Computed values

When a surface Si atom (bonded to 3 N, and to I of the adsorbate; 0.2 Å below the adsorbate-free surface's top heavy atom) beside reacted SiH2I2 (split into H2ISi (on N and Si) and I (on Si)) on bare (0001)-oriented β-Si₃N₄ surface (at a coverage of 0.67/nm²) is calculated with HSE06 ΔSCF on r2SCAN+rVV10 geometries (remark: its lab check passed, but had no case like this; the surface is metastable, as it has a lower form; other products may be lower), the core-level Si 2p3/2 binding energy (from the vacuum level of the adsorbate-free surface, calibrated to one measured line) is 107.71 eV and the core-level Si 2p3/2 binding-energy shift (relative to the substrate's own line) is 0.89 eV.
We ran r2SCAN ΔSCF on r2SCAN+rVV10 geometries on a surface Si atom (bonded to N and Si, and to F and N of the adsorbate; 0.4 Å below the adsorbate-free surface's top heavy atom) beside reacted NF3 (split into N (on Si) and 3 × F (on Si)) on Si(100)-2×1 surface saturated with H–Si–Si–NH₂ dimers, all oriented the same way within a row (at a coverage of 0.85/nm²) (remark: other products may be lower) and found that its core-level Si 2p3/2 binding energy (from the vacuum level of the adsorbate-free surface, calibrated to one measured line) is 105.78 eV, its core-level Si 2p3/2 binding-energy shift (relative to the substrate's own line) is 2.54 eV, its initial-state part of the Si 2p3/2 shift (relative to the substrate's own line) is 1.29 eV and its final-state (screening) part of the Si 2p3/2 shift (relative to the substrate's own line) is 1.25 eV.
When a Si atom (in CH4Si; bonded to H and C, and to 2 O of the surface) of the adsorbed product of the step O-H* + O-SiH2Me* → (O)2SiHMe* + H2 (earlier: SiH3Me binds at O-H and loses H as H2) on amorphous SiO2 with 4.1 OH per nm² (coverage 0.69 per nm²) is calculated with PBEsol ΔSCF on r2SCAN+rVV10 geometries (remark: its lab check passed, but had no case like this; one small patch, and a learned potential made the glass; the surface is metastable, as it has a lower form; the product may have lower forms), the core-level Si 2p3/2 binding energy (from the vacuum level of the adsorbate-free surface, calibrated to one measured line) is 107.78 eV and the core-level Si 2p3/2 binding-energy shift (relative to the substrate's own line) is -0.81 eV.
When a Si atom (in Cl5Si2; bonded to 2 Cl and Si, and to O of the surface) of the adsorbed product of the step O-H* + Si2Cl6 → O-Si(SiCl3)Cl2* + HCl (SiCl3 = trichlorosilyl) on (100) surface of Si₀.₅Ge₀.₅ with each dimer capped by OH at silicon and H at germanium, the groups alternating sides along the row (at a coverage of 0.82/nm²) is calculated with PBEsol ΔSCF on r2SCAN+rVV10 geometries (remark: its lab check passed, but had no case like this; one random arrangement of the alloy; the product may have lower forms), the core-level Si 2p3/2 binding energy (from the vacuum level of the adsorbate-free surface, calibrated to one measured line) is 107.15 eV and the core-level Si 2p3/2 binding-energy shift (relative to the substrate's own line) is 3.38 eV.
We ran RPBE ΔSCF on r2SCAN+rVV10 geometries on a Si atom (bonded to O and 3 C) of intact adsorbed SiMe3(OMe) on clean C54-TiSi₂(001) (at a coverage of 0.64/nm²) (remark: its lab check passed, but had no case like this; the thin slab distorts; the surface is metastable, as it has a lower form; at best metastable, as a reacted form is lower; a bond of the surface opens; the hole is probably overscreened in this small cell) and found that its core-level Si 2p3/2 binding energy (from the Fermi level, calibrated to one measured line) is 102.23 eV and its core-level Si 2p3/2 binding-energy shift (relative to the substrate's own line) is 3.15 eV.